tetragonal NiCo₂Te₄ (nickel cobalt telluride) (I4₁/amd), neutral nickel interstitial (Niᵢ), supercell size: 28 atoms by DFT (LDA) -> density of states within about 0.4 eV of the Fermi level 0.480 states/eV per atom
tetragonal NbNiAl₂ intermetallic (P4/mmm) by WC -> density of states within about 0.4 eV of the Fermi level 0.414 states/eV per atom
hexagonal Nb₄InGaB₂ (niobium indium gallium boride) (P6̄m2), neutral boron vacancy (V_B), supercell size: 32 atoms by DFT-HSE06 -> density of states within about 0.4 eV of the Fermi level 0.338 states/eV per atom
rhombohedral Zr₅S₈ (zirconium sulfide) (R3̄m), neutral zirconium vacancy (V_Zr) (site 2 of 3), supercell size: 26 atoms by DFT-r2SCAN -> density of states within about 0.4 eV of the Fermi level 0.250 states/eV per atom
NbIrCo2 (P4/mmm), neutral Nb vacancy, 32-atom cell by DFT-r2SCAN -> density of states within about 0.4 eV of the Fermi level 0.938 states/eV per atom
cubic Nb₆FeSn intermetallic (Pm3̄) by optPBE-vdW -> density of states within about 0.4 eV of the Fermi level 1.086 states/eV per atom
trigonal Pt₂Al₃ intermetallic (P3̄m1), magnesium incorporated on the platinum sublattice (Mg_Pt), 1 of 18 replaced by DFT-r2SCAN -> density of states within about 0.4 eV of the Fermi level 0.170 states/eV per atom
orthorhombic YCu₃Al₂ intermetallic (Cmcm) by DFT (LDA) -> density of states within about 0.4 eV of the Fermi level 0.430 states/eV per atom
tetragonal Ga₅AlSn intermetallic (P4/mmm) by r2SCAN-L -> density of states within about 0.4 eV of the Fermi level 0.388 states/eV per atom
orthorhombic RuRh₅Al₆ intermetallic (Immm) by DFT (LDA) -> density of states within about 0.4 eV of the Fermi level 0.186 states/eV per atom
tetragonal ordered Hf₀.₅Ti₀.₅Al (P4/mmm), neutral titanium antisite on the hafnium site (Ti_Hf), supercell size: 32 atoms by DFT-r2SCAN -> density of states within about 0.4 eV of the Fermi level 0.744 states/eV per atom
monoclinic ZrTa₃C₄ (zirconium tantalum carbide) (C2/m), tungsten incorporated on the tantalum sublattice (W_Ta) (site 1 of 2), doped with 16.7% tungsten by DFT-PBEsol -> density of states within about 0.4 eV of the Fermi level 0.318 states/eV per atom
α-Cr₂Ti, molybdenum incorporated on the chromium sublattice (Mo_Cr), 1 of 16 replaced by DFT-HSE06 -> density of states within about 0.4 eV of the Fermi level 0.413 states/eV per atom
Fe8Ir (C2/m) by EV93 -> density of states within about 0.4 eV of the Fermi level 0.797 states/eV per atom, spin polarisation near the Fermi level 13.72 %, largest spin moment on one atom 2.488 μB
tetragonal Sc₂MnPt₉ intermetallic (P4/mmm), neutral manganese antisite on the scandium site (Mn_Sc), supercell size: 24 atoms by EV93 -> density of states within about 0.4 eV of the Fermi level 0.723 states/eV per atom, spin polarisation near the Fermi level 18.70 %, net spin moment of the cell 12.53 μB, largest spin moment on one atom 3.838 μB
D024 TiPt3 (P63/mmc), Sr substituting for Ti (site 2 of 2), 1 in 12 by DFT-HSE06 -> density of states within about 0.4 eV of the Fermi level 0.337 states/eV per atom
Cu3Sn (P63/mmc), Re substituting for Sn, 1 in 6 by DFT-PBEsol -> density of states within about 0.4 eV of the Fermi level 0.391 states/eV per atom
trigonal Ti₃FeS₆ (titanium iron sulfide) (P3̄1c), neutral titanium interstitial (Tiᵢ), supercell size: 40 atoms by DFT-PBEsol -> density of states within about 0.4 eV of the Fermi level 0.680 states/eV per atom, spin polarisation near the Fermi level -4.97 %, net spin moment of the cell 5.696 μB, largest spin moment on one atom 2.227 μB
tetragonal Hf₃Ge₂ (hafnium germanide) (P4/mbm) by BEEF-vdW -> density of states within about 0.4 eV of the Fermi level 0.665 states/eV per atom
MnRuCoGa (F-43m) by BEEF-vdW -> density of states within about 0.4 eV of the Fermi level 0.782 states/eV per atom, spin polarisation near the Fermi level 71.95 %, largest spin moment on one atom 2.689 μB
LaPd4Se2 (P42/mnm), Cl substituting for Se, 1 in 8 by TM -> density of states within about 0.4 eV of the Fermi level 0.407 states/eV per atom
monoclinic Ti₈C₃N₂ (C2/m) by DFT-r2SCAN -> density of states within about 0.4 eV of the Fermi level 0.463 states/eV per atom
tetragonal Y₂IrAuC (yttrium iridium gold carbide) (P4/mmm) by DFT-HSE06 -> density of states within about 0.4 eV of the Fermi level 0.270 states/eV per atom, shear modulus (Hill average) 65.94 GPa, Young's modulus (Hill average) 169.2 GPa, elastic constant C11 217.8 GPa, elastic constant C12 45.07 GPa, elastic constant C13 61.19 GPa
LaFeSi2 (P21/m) by DFT-HSE06 -> density of states within about 0.4 eV of the Fermi level 0.368 states/eV per atom
Fe5CoAl6 (Cmmm) by DFT-PBEsol -> density of states within about 0.4 eV of the Fermi level 1.038 states/eV per atom, spin polarisation near the Fermi level -50.80 %, largest spin moment on one atom 0.880 μB
cubic TiNiCuZn intermetallic (F4̄3m), platinum incorporated on the copper sublattice (Pt_Cu), 1 of 8 replaced by r2SCAN+rVV10 -> density of states within about 0.4 eV of the Fermi level 0.619 states/eV per atom
tetragonal Ru₂Ni₃PtAl₆ intermetallic (P4/mmm), iron incorporated on the ruthenium sublattice (Fe_Ru), 1 of 8 replaced by DFT-HSE06 -> density of states within about 0.4 eV of the Fermi level 0.242 states/eV per atom
orthorhombic Au₂Sn₂Sb (gold tin antimonide) (Cmc2₁), silicon incorporated on the tin sublattice (Si_Sn) (next to 3 Au and 1 Sb), 1 of 12 replaced by DFT-r2SCAN -> density of states within about 0.4 eV of the Fermi level 0.376 states/eV per atom
orthorhombic NbHf₂SiC₄ (Pmc2₁), neutral hafnium vacancy (V_Hf) (site 1 of 2), supercell size: 32 atoms by SCAN (remark: doubtful: the average over energy may be far from the value at the Fermi level itself, and can even change the other way) -> density of states within about 0.4 eV of the Fermi level 0.189 states/eV per atom
tetragonal IrAg₈ intermetallic (I4/mmm), neutral silver vacancy (V_Ag) (next to 10 Ag and 2 Ir), supercell size: 27 atoms by BEEF-vdW -> density of states within about 0.4 eV of the Fermi level 0.491 states/eV per atom
A15 niobium stannide by SCAN+rVV10 -> density of states within about 0.4 eV of the Fermi level 1.087 states/eV per atom
trigonal HfV₈Mo₃ intermetallic (P3m1), neutral molybdenum vacancy (Vac_Mo) (next to 4 Mo and 12 V), supercell size: 36 atoms by rMS-RPBEl -> density of states within about 0.4 eV of the Fermi level 1.065 states/eV per atom